hexagonal CHfSV (P-6m2), on the lattice of HfNbCS / DFT-HSE06 / DOS within ~0.2 eV of EF 0.344 states/eV per atom